GGA-PBEsol gives ordered Ga0.75Al0.25P0.25As0.75 (P3m1) a shear modulus (VRH average) of 43.24 GPa, an E_Hill of 108.4 GPa, a single-crystal elastic constant C11 of 136.7 GPa, a single-crystal elastic constant C12 of 47.66 GPa and a single-crystal elastic constant C13 of 32.57 GPa.
DFT-LDA predicts that FeSi-type chromium monosilicide (uniaxial strain ∥ [110]: -3%) has a calculated VBM–CBM gap of 0.00 eV. In the lab, unstrained CrSi (P213) shows a band gap of 0 eV (metallic, no gap).
r2SCAN meta-GGA predicts that Co9TiVW (R3m) (biaxial ε_∥ = -2.4%, (11-20) plane) (remark: doubtful) has a strain energy per atom of 22.00 meV per atom.
rSCAN gives Ge3PtSr (I4mm) a mean density of states in a window of roughly ±0.2 eV centred on E_F of 0.319 states/eV per atom.
MS2 predicts that gittinsite (CaO7Si2Zr) (remark: doubtful) has an electron effective mass m* of 2.37 mₑ.
PET-MAD-S 1.6 (machine-learned potential) gives InRu2Y3 (P4/mmm) (uniaxial strain ∥ [100]: +2%) an average volume per atom of 21.9 Å^3/atom.
HSE06 hybrid DFT predicts that Lu2Mn2O3Se2 (I4/mmm) (remark: not the ground state; doubtful) has a calculated VBM–CBM gap of 0.97 eV.
BLYP gives MnPdPtTe6 (P312) a net magnetic moment μ of 0.30 Bohr magnetons per atom.